First-principles data

At the r2SCAN ΔSCF on r2SCAN+rVV10 geometries level, a surface Co atom (bonded to 9 Co, and to 2 O of the adsorbate; 0.3 Å above the adsorbate-free surface's top heavy atom) beside the adsorbed product of the step O2 → O* + O* (O2 dissociates at its O-O bond) on clean Co(0001) (surface coverage 1.19 nm⁻²) (remark: its calibration, in a metal, may not carry over; the product may have lower forms; about the mean of a spin-split line) shows a core-level Co 2p3/2 binding energy (from the Fermi level, calibrated to one measured line) of 778.47 eV.